Simulation summary

compound; symmetry; system; method; remark; result
ordered Cs2Sb1.5P1.5; Cm; -; GGA-PBE; -; formation energy -0.4 eV/atom
ordered Sn0.5Ge0.25Si0.25O2; Pm; Al substitutional on Sn (AlSn) (site 2 of 2), x_Al = 25%; vdW-DF-cx; doubtful; "net spin moment of the cell 0.114 μB; largest spin moment on one atom 0.041 μB"
Cu1 Ga2 In1 O4; P-6m2; -; r²SCAN; -; computed gap between filled and empty levels 0.066 eV
xenotime yttrium phosphate; -; -; GGA-PBEsol; -; formation energy -3.2 eV/atom
B6 Ta1 V2; R-3m; -; GGA-PBE; -; formation energy -0.7 eV/atom
Ag1 Cu3 Ni2; Amm2; -; GGA-PBEsol; -; energy of mixing from NiCu2 and NiAg2 in the I4/mmm structure 37.54 meV/atom
Hf2ZrTiO8; C222; -; PBEsol+U; doubtful; hole mass (harmonic mean over directions) 2.250 m_e
ordered Hf0.5Zr0.5SiO4; I-4m2; Sb substitutional on Si (SbSi) (site 2 of 2), x_Sb = 16.7%; GGA-PBEsol; doubtful; "net spin moment of the cell 0.375 μB; largest spin moment on one atom 0.077 μB"